Relaxed structures from a DFT study of an α-In2Se3-type monolayer of AlInSe2Te (Se-Al-Te-In-Se from the bottom)

They can include metastable forms, forms that only their symmetry keeps from distorting, and reference structures, such as a clean host or a free molecule. Many lattices were held, and may come from another functional.

A free-standing sheet (1 Al, 1 In, 2 Se and 1 Te atoms), relaxed in r2SCAN+rVV10 with the lattice free:
5
Lattice="3.4565 -1.9956 0 3.4565 1.9956 0 0 0 21" pbc="T T F"
Se 0 0 7.103
Al 2.304 0 8.115
Te 2.304 0 10.631
In 4.609 0 12.566
Se 0 0 13.898

A free-standing sheet (1 Al, 1 In, 2 Se and 1 Te atoms), relaxed in r2SCAN+rVV10:
5
Lattice="3.4565 -1.9956 0 3.4565 1.9956 0 0 0 21" pbc="T T F"
Se 5.53 0 7.39
Al 0.922 0 8.495
Te 3.226 0 10.364
In 5.53 0 12.465
Se 0.922 0 13.787

A free-standing sheet (1 Al, 1 In, 2 Se and 1 Te atoms), relaxed in r2SCAN+rVV10:
5
Lattice="3.4565 -1.9956 0 3.4565 1.9956 0 0 0 21" pbc="T T F"
Se 3.457 -1.99 7.108
Al 2.305 0.005 8.12
Te 2.305 -0.002 10.636
In 4.608 -0.005 12.572
Se 3.455 1.992 13.904

A free-standing sheet (1 Al, 1 In, 2 Se and 1 Te atoms), relaxed in r2SCAN+rVV10:
5
Lattice="3.4565 -1.9956 0 3.4565 1.9956 0 0 0 21" pbc="T T F"
Se 5.069 0.795 7.086
Al 3.916 -1.201 8.234
Te 2.764 0.796 9.932
In 2.767 0.803 12.653
Se 5.07 0.803 13.927

A free-standing sheet (1 Al, 1 In, 2 Se and 1 Te atoms), relaxed in r2SCAN+rVV10:
5
Lattice="3.4565 -1.9956 0 3.4565 1.9956 0 0 0 21" pbc="T T F"
Se 5.599 0 7.341
Al 0.99 0 8.425
Te 2.835 0 10.38
In 5.681 0 12.516
Se 1.025 0 13.838

A free-standing sheet (1 Al, 1 In, 2 Se and 1 Te atoms), relaxed in r2SCAN+rVV10:
5
Lattice="3.4565 -1.9956 0 3.4565 1.9956 0 0 0 21" pbc="T T F"
Se 2.765 0 7.11
Al 5.069 0 8.115
Te 5.069 0 10.627
In 2.765 0 12.565
Se 0.461 0 13.894

A free-standing sheet (1 Al, 1 In, 2 Se and 1 Te atoms), relaxed in r2SCAN+rVV10 with the lattice free:
5
Lattice="3.3743 -1.9481 0 3.3743 1.9481 0 0 0 21" pbc="T T F"
Se 5.399 0 7.325
Al 0.9 0 8.462
Te 3.149 0 10.362
In 5.399 0 12.493
Se 0.9 0 13.859

A free-standing sheet (1 Al, 1 In, 2 Se and 1 Te atoms), relaxed in r2SCAN+rVV10 with the lattice free:
5
Lattice="3.4178 -2.0252 0 3.3584 1.9215 0 0 0 21" pbc="T T F"
Se 5.459 -0.172 7.308
Al 0.962 -0.186 8.426
Te 2.846 0.174 10.379
In 5.54 -0.04 12.52
Se 1.004 -0.018 13.867

A free-standing sheet (1 Al, 1 In, 2 Se and 1 Te atoms), relaxed in r2SCAN+rVV10 with the lattice free:
5
Lattice="3.3583 -1.9216 0 3.4179 2.0246 0 0 0 21" pbc="T T F"
Se 5.458 0.171 7.309
Al 0.962 0.184 8.426
Te 2.849 -0.175 10.379
In 5.539 0.041 12.52
Se 1.004 0.02 13.867

A free-standing sheet (1 Al, 1 In, 2 Se and 1 Te atoms), relaxed in r2SCAN+rVV10 with the lattice free:
5
Lattice="3.3944 -1.964 0 3.3944 1.964 0 0 0 21" pbc="T T F"
Se 5.463 0 7.315
Al 0.937 0 8.429
Te 2.817 0 10.367
In 5.593 0 12.519
Se 1.03 0 13.871

A free-standing sheet (1 Al, 1 In, 2 Se and 1 Te atoms), relaxed in r2SCAN+rVV10 with the lattice free:
5
Lattice="3.4596 -1.9974 0 3.4596 1.9974 0 0 0 21" pbc="T T F"
Se 2.768 0 7.112
Al 5.074 0 8.115
Te 5.074 0 10.628
In 2.768 0 12.564
Se 0.461 0 13.892

A free-standing sheet (1 Al, 1 In, 2 Se and 1 Te atoms), relaxed in r2SCAN+rVV10 with the lattice free:
5
Lattice="3.4148 -1.9715 0 3.4148 1.9715 0 0 0 21" pbc="T T F"
Se 5.008 0.789 7.237
Al 3.87 -1.183 8.397
Te 2.732 0.789 10.107
In 2.732 0.789 12.824
Se 5.008 0.789 14.125

A free-standing sheet (1 Al, 1 In, 2 Se and 1 Te atoms), relaxed in r2SCAN+rVV10 while held at one point of the path of reversal:
5
Lattice="3.4565 -1.9956 0 3.4565 1.9956 0 0 0 21" pbc="T T F"
Se 5.53 0 7.391
Al 0.922 0 8.472
Te 3.226 0 10.402
In 5.53 0 12.448
Se 0.922 0 13.787

A free-standing sheet (1 Al, 1 In, 2 Se and 1 Te atoms), relaxed in r2SCAN+rVV10 while held at one point of the path of reversal:
5
Lattice="3.4565 -1.9956 0 3.4565 1.9956 0 0 0 21" pbc="T T F"
Se 5.601 0.013 7.34
Al 0.992 0.026 8.425
Te 2.836 -0.027 10.38
In 5.679 -0.008 12.516
Se 1.023 -0.004 13.838

A free-standing sheet (1 Al, 1 In, 2 Se and 1 Te atoms), relaxed in r2SCAN+rVV10 while held at one point of the path of reversal:
5
Lattice="3.4565 -1.9956 0 3.4565 1.9956 0 0 0 21" pbc="T T F"
Se 5.595 -0.011 7.259
Al 0.987 -0.025 8.344
Te 2.836 0.029 10.296
In 5.684 0.006 12.435
Se 1.028 0.001 13.756

A free-standing sheet (1 Al, 1 In, 2 Se and 1 Te atoms), relaxed in r2SCAN:
5
Lattice="3.472 -2.0045 0 3.472 2.0045 0 0 0 21" pbc="T T F"
Se 5.555 0 7.392
Al 0.926 0 8.492
Te 3.24 0 10.362
In 5.555 0 12.47
Se 0.926 0 13.784

A free-standing sheet (1 Al, 1 In, 2 Se and 1 Te atoms), relaxed in r2SCAN:
5
Lattice="3.472 -2.0045 0 3.472 2.0045 0 0 0 21" pbc="T T F"
Se 3.467 -2.001 7.113
Al 2.311 0.004 8.119
Te 2.316 -0.002 10.637
In 4.633 -0.003 12.575
Se 3.475 2.002 13.899

A free-standing sheet (1 Al, 1 In, 2 Se and 1 Te atoms), relaxed in r2SCAN:
5
Lattice="3.472 -2.0045 0 3.472 2.0045 0 0 0 21" pbc="T T F"
Se 5.092 0.8 7.09
Al 3.934 -1.205 8.234
Te 2.777 0.8 9.93
In 2.779 0.805 12.657
Se 5.093 0.805 13.923

A free-standing sheet (1 Al, 1 In, 2 Se and 1 Te atoms), relaxed in r2SCAN:
5
Lattice="3.472 -2.0045 0 3.472 2.0045 0 0 0 21" pbc="T T F"
Se 5.662 0 7.332
Al 1.032 0 8.404
Te 2.816 0 10.391
In 5.687 0 12.529
Se 1.006 0 13.844

A free-standing sheet (1 Al, 1 In, 2 Se and 1 Te atoms), relaxed in r2SCAN:
5
Lattice="3.472 -2.0045 0 3.472 2.0045 0 0 0 21" pbc="T T F"
Se 2.778 0 7.115
Al 5.092 0 8.113
Te 5.092 0 10.628
In 2.778 0 12.567
Se 0.463 0 13.889

A free-standing sheet (1 Al, 1 In, 2 Se and 1 Te atoms), relaxed in r2SCAN with the lattice free:
5
Lattice="3.3894 -1.9568 0 3.3894 1.9568 0 0 0 21" pbc="T T F"
Se 5.423 0 7.333
Al 0.904 0 8.464
Te 3.163 0 10.359
In 5.423 0 12.493
Se 0.904 0 13.851

A free-standing sheet (1 Al, 1 In, 2 Se and 1 Te atoms), relaxed in r2SCAN with the lattice free:
5
Lattice="3.4365 -2.0355 0 3.3734 1.9252 0 0 0 21" pbc="T T F"
Se 5.484 -0.182 7.307
Al 0.964 -0.196 8.419
Te 2.836 0.173 10.378
In 5.586 -0.039 12.529
Se 1.021 -0.014 13.868

A free-standing sheet (1 Al, 1 In, 2 Se and 1 Te atoms), relaxed in r2SCAN with the lattice free:
5
Lattice="3.4718 -2.005 0 3.4722 2.0042 0 0 0 21" pbc="T T F"
Se 3.472 2.004 7.144
Al 2.314 -0.001 8.15
Te 2.315 0 10.669
In 4.629 0 12.606
Se 0 0.001 13.931

A free-standing sheet (1 Al, 1 In, 2 Se and 1 Te atoms), relaxed in r2SCAN with the lattice free:
5
Lattice="3.4095 -1.9733 0 3.4095 1.9733 0 0 0 21" pbc="T T F"
Se 5.503 0 7.312
Al 0.956 0 8.417
Te 2.806 0 10.37
In 5.616 0 12.528
Se 1.03 0 13.873

A free-standing sheet (1 Al, 1 In, 2 Se and 1 Te atoms), relaxed in r2SCAN with the lattice free:
5
Lattice="3.4747 -2.0061 0 3.4747 2.0061 0 0 0 21" pbc="T T F"
Se 2.78 0 7.116
Al 5.096 0 8.113
Te 5.096 0 10.629
In 2.78 0 12.566
Se 0.463 0 13.887

A free-standing sheet (1 Al, 1 In, 2 Se and 1 Te atoms), relaxed in r2SCAN with the lattice free:
5
Lattice="3.4305 -1.9806 0 3.4305 1.9806 0 0 0 21" pbc="T T F"
Se 5.031 0.792 7.24
Al 3.888 -1.188 8.396
Te 2.744 0.792 10.104
In 2.744 0.792 12.828
Se 5.031 0.792 14.12

A free-standing sheet (1 Al, 1 In, 2 Se and 1 Te atoms), relaxed in r2SCAN while held at one point of the path of reversal:
5
Lattice="3.472 -2.0045 0 3.472 2.0045 0 0 0 21" pbc="T T F"
Se 5.555 0 7.394
Al 0.926 0 8.468
Te 3.24 0 10.402
In 5.555 0 12.452
Se 0.926 0 13.784

A free-standing sheet (1 Al, 1 In, 2 Se and 1 Te atoms), relaxed in r2SCAN while held at one point of the path of reversal:
5
Lattice="3.472 -2.0045 0 3.472 2.0045 0 0 0 21" pbc="T T F"
Se 5.636 0.021 7.336
Al 1.007 0.034 8.412
Te 2.821 -0.022 10.384
In 5.709 -0.018 12.527
Se 1.028 -0.016 13.842

A free-standing sheet (1 Al, 1 In, 2 Se and 1 Te atoms), relaxed in r2SCAN while held at one point of the path of reversal:
5
Lattice="3.472 -2.0045 0 3.472 2.0045 0 0 0 21" pbc="T T F"
Se 5.629 -0.002 7.255
Al 1 -0.018 8.332
Te 2.824 0.031 10.299
In 5.715 -0.001 12.445
Se 1.034 -0.009 13.76

A free-standing sheet (1 Al, 1 In, 2 Se and 1 Te atoms), relaxed in PBEsol with the lattice free:
5
Lattice="3.4453 -1.9891 0 3.4453 1.9891 0 0 0 21" pbc="T T F"
Se 0 0 7.195
Al 2.297 0 8.221
Te 2.297 0 10.754
In 4.594 0 12.675
Se 0 0 14.012

A free-standing sheet (1 Al, 1 In, 2 Se and 1 Te atoms), relaxed in PBEsol:
5
Lattice="3.4453 -1.9891 0 3.4453 1.9891 0 0 0 21" pbc="T T F"
Se 5.512 0 7.388
Al 0.919 0 8.505
Te 3.216 0 10.361
In 5.512 0 12.459
Se 0.919 0 13.787

A free-standing sheet (1 Al, 1 In, 2 Se and 1 Te atoms), relaxed in PBEsol:
5
Lattice="3.4453 -1.9891 0 3.4453 1.9891 0 0 0 21" pbc="T T F"
Se 4.129 -0.806 7.341
Al 2.984 1.187 8.448
Te 2.003 -0.506 10.333
In 4.045 -0.95 12.46
Se 2.917 1.075 13.787

A free-standing sheet (1 Al, 1 In, 2 Se and 1 Te atoms), relaxed in PBEsol:
5
Lattice="3.4453 -1.9891 0 3.4453 1.9891 0 0 0 21" pbc="T T F"
Se 5.053 0.792 7.087
Al 3.904 -1.197 8.248
Te 2.756 0.793 9.919
In 2.757 0.801 12.642
Se 5.054 0.8 13.925

A free-standing sheet (1 Al, 1 In, 2 Se and 1 Te atoms), relaxed in PBEsol:
5
Lattice="3.4453 -1.9891 0 3.4453 1.9891 0 0 0 21" pbc="T T F"
Se 5.523 0 7.367
Al 0.925 0 8.474
Te 2.881 0 10.359
In 5.691 0 12.487
Se 1.057 0 13.813

A free-standing sheet (1 Al, 1 In, 2 Se and 1 Te atoms), relaxed in PBEsol:
5
Lattice="3.4453 -1.9891 0 3.4453 1.9891 0 0 0 21" pbc="T T F"
Se 2.756 0 7.1
Al 5.053 0 8.122
Te 5.053 0 10.648
In 2.756 0 12.567
Se 0.459 0 13.902

A free-standing sheet (1 Al, 1 In, 2 Se and 1 Te atoms), relaxed in PBEsol with the lattice free:
5
Lattice="3.3473 -1.9326 0 3.3473 1.9326 0 0 0 21" pbc="T T F"
Se 5.356 0 7.296
Al 0.893 0 8.454
Te 3.124 0 10.362
In 5.356 0 12.503
Se 0.893 0 13.886

A free-standing sheet (1 Al, 1 In, 2 Se and 1 Te atoms), relaxed in PBEsol with the lattice free:
5
Lattice="3.3802 -1.9664 0 3.3588 1.9287 0 0 0 21" pbc="T T F"
Se 5.404 -0.057 7.314
Al 0.927 -0.073 8.46
Te 2.961 0.164 10.359
In 5.464 -0.061 12.501
Se 0.969 -0.062 13.866

A free-standing sheet (1 Al, 1 In, 2 Se and 1 Te atoms), relaxed in PBEsol with the lattice free:
5
Lattice="3.3584 -1.9295 0 3.3809 1.9656 0 0 0 21" pbc="T T F"
Se 5.404 0.055 7.314
Al 0.927 0.072 8.461
Te 2.963 -0.166 10.358
In 5.463 0.061 12.501
Se 0.968 0.063 13.867

A free-standing sheet (1 Al, 1 In, 2 Se and 1 Te atoms), relaxed in PBEsol with the lattice free:
5
Lattice="3.3792 -1.9513 0 3.3792 1.9513 0 0 0 21" pbc="T T F"
Se 5.403 0 7.327
Al 0.893 0 8.467
Te 2.861 0 10.353
In 5.574 0 12.494
Se 1.039 0 13.858

A free-standing sheet (1 Al, 1 In, 2 Se and 1 Te atoms), relaxed in PBEsol with the lattice free:
5
Lattice="3.4493 -1.9915 0 3.4493 1.9915 0 0 0 21" pbc="T T F"
Se 2.759 0 7.103
Al 5.059 0 8.122
Te 5.059 0 10.648
In 2.759 0 12.566
Se 0.46 0 13.899

A free-standing sheet (1 Al, 1 In, 2 Se and 1 Te atoms), relaxed in PBEsol with the lattice free:
5
Lattice="3.4034 -1.965 0 3.4034 1.965 0 0 0 21" pbc="T T F"
Se 4.992 0.786 7.232
Al 3.857 -1.179 8.406
Te 2.723 0.786 10.092
In 2.723 0.786 12.81
Se 4.992 0.786 14.121

A free-standing sheet (1 Al, 1 In, 2 Se and 1 Te atoms), relaxed in PBEsol while held at one point of the path of reversal:
5
Lattice="3.4453 -1.9891 0 3.4453 1.9891 0 0 0 21" pbc="T T F"
Se 5.512 0 7.376
Al 0.919 0 8.468
Te 3.216 0 10.413
In 5.512 0 12.448
Se 0.919 0 13.794

A free-standing sheet (1 Al, 1 In, 2 Se and 1 Te atoms), relaxed in PBEsol while held at one point of the path of reversal:
5
Lattice="3.4453 -1.9891 0 3.4453 1.9891 0 0 0 21" pbc="T T F"
Se 5.561 -0.02 7.364
Al 0.961 -0.019 8.469
Te 2.887 -0.007 10.369
In 5.651 0.02 12.485
Se 1.019 0.025 13.812

A free-standing sheet (1 Al, 1 In, 2 Se and 1 Te atoms), relaxed in LDA with the lattice free:
5
Lattice="3.4182 -1.9735 0 3.4182 1.9735 0 0 0 21" pbc="T T F"
Se 0 0 7.217
Al 2.279 0 8.234
Te 2.279 0 10.754
In 4.558 0 12.661
Se 0 0 13.99

A free-standing sheet (1 Al, 1 In, 2 Se and 1 Te atoms), relaxed in LDA:
5
Lattice="3.4182 -1.9735 0 3.4182 1.9735 0 0 0 21" pbc="T T F"
Se 5.469 0 7.395
Al 0.912 0 8.503
Te 3.19 0 10.37
In 5.469 0 12.457
Se 0.912 0 13.775

A free-standing sheet (1 Al, 1 In, 2 Se and 1 Te atoms), relaxed in LDA:
5
Lattice="3.4182 -1.9735 0 3.4182 1.9735 0 0 0 21" pbc="T T F"
Se 4.094 -0.804 7.362
Al 2.958 1.172 8.46
Te 1.981 -0.508 10.339
In 4.019 -0.933 12.445
Se 2.899 1.073 13.763

A free-standing sheet (1 Al, 1 In, 2 Se and 1 Te atoms), relaxed in LDA:
5
Lattice="3.4182 -1.9735 0 3.4182 1.9735 0 0 0 21" pbc="T T F"
Se 5.013 0.786 7.11
Al 3.874 -1.188 8.262
Te 2.734 0.787 9.929
In 2.735 0.795 12.63
Se 5.014 0.794 13.903

A free-standing sheet (1 Al, 1 In, 2 Se and 1 Te atoms), relaxed in LDA:
5
Lattice="3.4182 -1.9735 0 3.4182 1.9735 0 0 0 21" pbc="T T F"
Se 5.485 0 7.388
Al 0.924 0 8.487
Te 2.867 0 10.365
In 5.636 0 12.471
Se 1.04 0 13.789

A free-standing sheet (1 Al, 1 In, 2 Se and 1 Te atoms), relaxed in LDA:
5
Lattice="3.4182 -1.9735 0 3.4182 1.9735 0 0 0 21" pbc="T T F"
Se 2.735 0 7.123
Al 5.013 0 8.133
Te 5.013 0 10.647
In 2.735 0 12.554
Se 0.456 0 13.881

A free-standing sheet (1 Al, 1 In, 2 Se and 1 Te atoms), relaxed in LDA with the lattice free:
5
Lattice="3.3243 -1.9193 0 3.3243 1.9193 0 0 0 21" pbc="T T F"
Se 5.319 0 7.318
Al 0.886 0 8.467
Te 3.103 0 10.368
In 5.319 0 12.487
Se 0.886 0 13.86

A free-standing sheet (1 Al, 1 In, 2 Se and 1 Te atoms), relaxed in LDA with the lattice free:
5
Lattice="3.3552 -1.9534 0 3.3337 1.9155 0 0 0 21" pbc="T T F"
Se 5.369 -0.062 7.337
Al 0.926 -0.077 8.474
Te 2.951 0.165 10.366
In 5.41 -0.057 12.484
Se 0.951 -0.057 13.84

A free-standing sheet (1 Al, 1 In, 2 Se and 1 Te atoms), relaxed in LDA with the lattice free:
5
Lattice="3.3331 -1.9163 0 3.3558 1.9531 0 0 0 21" pbc="T T F"
Se 5.37 0.06 7.337
Al 0.927 0.077 8.474
Te 2.952 -0.167 10.366
In 5.408 0.058 12.484
Se 0.95 0.059 13.84

A free-standing sheet (1 Al, 1 In, 2 Se and 1 Te atoms), relaxed in LDA with the lattice free:
5
Lattice="3.3539 -1.933 0 3.3539 1.933 0 0 0 21" pbc="T T F"
Se 5.37 0 7.345
Al 0.896 0 8.478
Te 2.863 0 10.359
In 5.51 0 12.481
Se 1.013 0 13.838

A free-standing sheet (1 Al, 1 In, 2 Se and 1 Te atoms), relaxed in LDA with the lattice free:
5
Lattice="3.4227 -1.9761 0 3.4227 1.9761 0 0 0 21" pbc="T T F"
Se 2.738 0 7.126
Al 5.02 0 8.133
Te 5.02 0 10.648
In 2.738 0 12.553
Se 0.456 0 13.878

A free-standing sheet (1 Al, 1 In, 2 Se and 1 Te atoms), relaxed in LDA with the lattice free:
5
Lattice="3.3767 -1.9495 0 3.3767 1.9495 0 0 0 21" pbc="T T F"
Se 4.952 0.78 7.252
Al 3.827 -1.17 8.418
Te 2.701 0.78 10.099
In 2.701 0.78 12.797
Se 4.952 0.78 14.097

A free-standing sheet (1 Al, 1 In, 2 Se and 1 Te atoms), relaxed in LDA while held at one point of the path of reversal:
5
Lattice="3.4182 -1.9735 0 3.4182 1.9735 0 0 0 21" pbc="T T F"
Se 5.469 0 7.388
Al 0.912 0 8.473
Te 3.19 0 10.414
In 5.469 0 12.445
Se 0.912 0 13.78

A free-standing sheet (1 Al, 1 In, 2 Se and 1 Te atoms), relaxed in LDA while held at one point of the path of reversal:
5
Lattice="3.4182 -1.9735 0 3.4182 1.9735 0 0 0 21" pbc="T T F"
Se 5.518 -0.018 7.386
Al 0.955 -0.019 8.482
Te 2.871 0 10.374
In 5.601 0.017 12.47
Se 1.007 0.02 13.788

A free-standing sheet (4 Al, 4 In, 8 Se and 4 Te atoms), loosely relaxed in r2SCAN+rVV10:
20
Lattice="6.9129 -3.9912 0 6.9129 3.9912 0 0 0 21" pbc="T T F"
Se 6.741 -0.005 7.002
Se 10.091 -2.056 7.063
Se 13.652 -0.006 7.149
Se 10.092 2.045 7.062
Al 5.41 -1.995 7.765
Al 9.202 -0.005 7.814
Al 5.41 1.984 7.765
Al 0.356 -0.006 9.517
Te 5.9 -1.917 10.37
Te 5.9 1.907 10.37
Te 2.713 -0.005 10.528
Te 9.254 -0.004 10.569
In 11.707 -0.005 12.189
In 8.485 -2.098 12.454
In 8.485 2.089 12.455
In 4.969 -0.005 13.411
Se 0.151 -0.005 13.661
Se 7.435 -0.005 13.927
Se 3.754 -2.164 13.982
Se 3.755 2.154 13.981

A free-standing sheet (4 Al, 4 In, 8 Se and 4 Te atoms), loosely relaxed in r2SCAN+rVV10:
20
Lattice="6.9129 -3.9912 0 6.9129 3.9912 0 0 0 21" pbc="T T F"
Se 6.014 0.105 6.748
Se 9.655 -1.51 7.023
Se 13.092 0.328 7.019
Se 9.438 2.246 7.333
Al 5.005 2.09 7.593
Al 1.652 0.549 7.759
Al 4.974 -1.652 7.913
Al 8.415 1.91 9.526
Te 5.84 1.702 10.063
Te 2.32 0.219 10.35
Te 5.731 -2.008 10.503
Te 9.153 -0.226 10.727
In 11.816 -0.414 12.031
In 8.385 -2.869 12.92
In 4.922 -0.766 12.866
In 8.486 1.032 13.135
Se 3.925 1.45 13.716
Se 7.054 3.082 13.806
Se 10.871 1.143 14.152
Se 7.191 -0.949 14.27
